neutral Se atom interacting with a neutral Au atom in vacuum, lowest-lying state found, measured from the free-atom dissociation limit by scalar-relativistic r2SCAN (remark: not checked against measurements) → interaction energy (1.4 Å apart) 31.62 eV, interaction energy (1.5 Å apart) 18.66 eV, interaction energy (1.6 Å apart) 10.32 eV, interaction energy (1.8 Å apart) 1.599 eV, interaction energy (2 Å apart) -1.702 eV, interaction energy (2.2 Å apart) -2.660 eV
an isolated pair of neutral Mn and Re atoms, lowest electronic state found, relative to the separate atoms by scalar-relativistic r2SCAN (remark: not checked against measurements; lacks spin-orbit coupling, which matters here) → interaction energy (1.6 Å apart) 2.619 eV, interaction energy (1.8 Å apart) 0.061 eV, interaction energy (2 Å apart) -0.608 eV, interaction energy (2.2 Å apart) -1.038 eV
neutral Ga atom interacting with a neutral Br atom in vacuum, lowest-lying state found, measured from the free-atom dissociation limit by scalar-relativistic r2SCAN (remark: not checked against measurements) → interaction energy (0.25 Å apart) 10987.3 eV, interaction energy (0.3 Å apart) 7163.3 eV, interaction energy (0.35 Å apart) 4748.1 eV, interaction energy (0.4 Å apart) 3301.3 eV, interaction energy (0.45 Å apart) 2369.8 eV, interaction energy (0.5 Å apart) 1724.2 eV
neutral Al atom interacting with a neutral Zr atom in vacuum, lowest-lying state found, measured from the free-atom dissociation limit by scalar-relativistic MP2 (remark: not checked against measurements) → interaction energy (0.6 Å apart) 586.5 eV, interaction energy (0.7 Å apart) 353.4 eV, interaction energy (0.8 Å apart) 229.6 eV, interaction energy (0.9 Å apart) 156.1 eV, interaction energy (1 Å apart) 106.2 eV, interaction energy (1.1 Å apart) 71.10 eV
neutral C atom interacting with a neutral Au atom in vacuum, lowest-lying state found, measured from the free-atom dissociation limit by scalar-relativistic r2SCAN (remark: not checked against measurements) → interaction energy (0.5 Å apart) 746.7 eV, interaction energy (0.6 Å apart) 418.7 eV, interaction energy (0.7 Å apart) 236.9 eV, interaction energy (0.8 Å apart) 135.4 eV, interaction energy (0.9 Å apart) 78.34 eV, interaction energy (1 Å apart) 45.33 eV
neutral Mo atom interacting with a neutral Tl atom in vacuum, lowest-lying state found, measured from the free-atom dissociation limit by scalar-relativistic ωB97M-V (remark: not checked against measurements) → interaction energy (0.9 Å apart) 451.3 eV, interaction energy (1 Å apart) 283.1 eV
neutral O atom interacting with a neutral Zn atom in vacuum, lowest-lying state found, measured from the free-atom dissociation limit by scalar-relativistic Hartree-Fock (remark: not checked against measurements) → interaction energy (0.4 Å apart) 927.2 eV, interaction energy (0.45 Å apart) 646.4 eV, interaction energy (0.5 Å apart) 460.9 eV, interaction energy (0.6 Å apart) 250.1 eV, interaction energy (0.7 Å apart) 145.4 eV, interaction energy (0.8 Å apart) 87.92 eV
an isolated pair of neutral Ga and Ru atoms, lowest electronic state found, relative to the separate atoms by scalar-relativistic r2SCAN (remark: not checked against measurements) → interaction energy (1.3 Å apart) 35.68 eV, interaction energy (1.4 Å apart) 22.00 eV, interaction energy (1.5 Å apart) 12.87 eV, interaction energy (1.6 Å apart) 6.881 eV, interaction energy (1.8 Å apart) 0.711 eV, interaction energy (2 Å apart) -1.529 eV
neutral N atom interacting with a neutral W atom in vacuum, lowest-lying state found, measured from the free-atom dissociation limit by scalar-relativistic LDA (remark: not checked against measurements; lacks spin-orbit coupling, which matters here) → interaction energy (1.4 Å apart) -5.176 eV, interaction energy (1.5 Å apart) -7.237 eV
neutral Mn atom interacting with a neutral Pt atom in vacuum, lowest-lying state found, measured from the free-atom dissociation limit by scalar-relativistic r2SCAN (remark: not checked against measurements; lacks spin-orbit coupling, which matters here) → interaction energy (1.6 Å apart) 4.887 eV, interaction energy (1.8 Å apart) -0.895 eV, interaction energy (2 Å apart) -2.965 eV
an isolated pair of neutral Mg and Co atoms, lowest electronic state found, relative to the separate atoms by scalar-relativistic r2SCAN (remark: not checked against measurements; r2SCAN's free Co atom has a configuration that isn't the lowest in CCSD(T)) → interaction energy (1.4 Å apart) 9.154 eV, interaction energy (1.5 Å apart) 6.072 eV, interaction energy (1.6 Å apart) 4.015 eV, interaction energy (1.8 Å apart) 1.278 eV, interaction energy (2 Å apart) -0.136 eV, interaction energy (2.2 Å apart) -0.792 eV
neutral Kr atom interacting with a neutral Mo atom in vacuum, lowest-lying state found, measured from the free-atom dissociation limit by scalar-relativistic Hartree-Fock (remark: not checked against measurements) → interaction energy (0.7 Å apart) 743.4 eV, interaction energy (0.8 Å apart) 470.8 eV, interaction energy (0.9 Å apart) 306.4 eV, interaction energy (1 Å apart) 202.4 eV, interaction energy (1.1 Å apart) 135.7 eV, interaction energy (1.2 Å apart) 91.87 eV
neutral Ar atom interacting with a neutral Bi atom in vacuum, lowest-lying state found, measured from the free-atom dissociation limit by scalar-relativistic Hartree-Fock (remark: not checked against measurements) → interaction energy (0.3 Å apart) 8667.8 eV, interaction energy (0.35 Å apart) 5862.5 eV, interaction energy (0.4 Å apart) 4076.6 eV, interaction energy (0.45 Å apart) 2907.8 eV, interaction energy (0.5 Å apart) 2132.4 eV, interaction energy (0.6 Å apart) 1229.3 eV
neutral Ne atom interacting with a neutral Pt atom in vacuum, lowest-lying state found, measured from the free-atom dissociation limit by scalar-relativistic ωB97M-V (remark: not checked against measurements; lacks spin-orbit coupling, which matters here) → interaction energy (2.6 Å apart) 0.105 eV, interaction energy (2.8 Å apart) 0.054 eV
an isolated pair of neutral Zr and Ta atoms, lowest electronic state found, relative to the separate atoms by scalar-relativistic ωB97M-V (remark: not checked against measurements) → interaction energy (0.35 Å apart) 9828.2 eV, interaction energy (0.4 Å apart) 6741.8 eV, interaction energy (0.45 Å apart) 4737.8 eV, interaction energy (0.5 Å apart) 3349.1 eV, interaction energy (0.6 Å apart) 1751.4 eV, interaction energy (0.7 Å apart) 993.5 eV
neutral In atom interacting with a neutral Te atom in vacuum, lowest-lying state found, measured from the free-atom dissociation limit by scalar-relativistic LDA (remark: not checked against measurements) → interaction energy (1.4 Å apart) 48.31 eV, interaction energy (1.5 Å apart) 31.00 eV, interaction energy (1.6 Å apart) 19.46 eV, interaction energy (1.8 Å apart) 6.345 eV, interaction energy (2 Å apart) 0.297 eV, interaction energy (2.2 Å apart) -2.332 eV
an isolated pair of neutral Nb and W atoms, lowest electronic state found, relative to the separate atoms by scalar-relativistic LDA (remark: not checked against measurements) → interaction energy (0.35 Å apart) 10155.0 eV, interaction energy (0.4 Å apart) 6960.7 eV, interaction energy (0.45 Å apart) 4875.8 eV, interaction energy (0.5 Å apart) 3432.2 eV, interaction energy (0.6 Å apart) 1805.3 eV, interaction energy (0.7 Å apart) 1025.2 eV
neutral Co atom interacting with a neutral Tl atom in vacuum, lowest-lying state found, measured from the free-atom dissociation limit by scalar-relativistic PBE0 (remark: not checked against measurements) → interaction energy (0.8 Å apart) 467.9 eV, interaction energy (0.9 Å apart) 288.0 eV
neutral Fe atom interacting with a neutral Tl atom in vacuum, lowest-lying state found, measured from the free-atom dissociation limit by scalar-relativistic Hartree-Fock (remark: not checked against measurements; lacks spin-orbit coupling, which matters here) → interaction energy (1 Å apart) 188.1 eV, interaction energy (1.1 Å apart) 124.5 eV, interaction energy (1.2 Å apart) 84.36 eV, interaction energy (1.3 Å apart) 57.25 eV, interaction energy (1.4 Å apart) 38.72 eV, interaction energy (1.5 Å apart) 26.48 eV
neutral Ni atom interacting with a neutral Tl atom in vacuum, lowest-lying state found, measured from the free-atom dissociation limit by scalar-relativistic Hartree-Fock (remark: not checked against measurements; lacks spin-orbit coupling, which matters here) → interaction energy (1 Å apart) 190.6 eV, interaction energy (1.1 Å apart) 124.1 eV, interaction energy (1.2 Å apart) 81.82 eV, interaction energy (1.3 Å apart) 54.08 eV, interaction energy (1.4 Å apart) 36.06 eV, interaction energy (1.5 Å apart) 24.20 eV
neutral Zn atom interacting with a neutral Se atom in vacuum, lowest-lying state found, measured from the free-atom dissociation limit by scalar-relativistic LDA (remark: not checked against measurements) → interaction energy (2 Å apart) -1.861 eV, interaction energy (2.2 Å apart) -1.957 eV
an isolated pair of neutral Y and Cs atoms, lowest electronic state found, relative to the separate atoms by scalar-relativistic CCSD(T) (remark: not checked against measurements) → interaction energy (0.8 Å apart) 637.7 eV, interaction energy (0.9 Å apart) 413.9 eV, interaction energy (1 Å apart) 281.4 eV, interaction energy (1.1 Å apart) 195.4 eV, interaction energy (1.2 Å apart) 137.1 eV, interaction energy (1.3 Å apart) 97.85 eV
an isolated pair of neutral La and Tl atoms, lowest electronic state found, relative to the separate atoms by scalar-relativistic MP2 (remark: not checked against measurements; lacks spin-orbit coupling, which matters here) → interaction energy (2 Å apart) 7.093 eV, interaction energy (2.2 Å apart) 2.533 eV, interaction energy (2.4 Å apart) 0.392 eV, interaction energy (2.6 Å apart) -0.663 eV, interaction energy (2.8 Å apart) -1.223 eV
an isolated pair of neutral Ar and Ru atoms, lowest electronic state found, relative to the separate atoms by scalar-relativistic ωB97M-V (remark: not checked against measurements) → interaction energy (1.2 Å apart) 48.38 eV, interaction energy (1.3 Å apart) 32.21 eV, interaction energy (1.4 Å apart) 21.62 eV, interaction energy (1.5 Å apart) 14.55 eV, interaction energy (1.6 Å apart) 9.585 eV, interaction energy (1.8 Å apart) 4.055 eV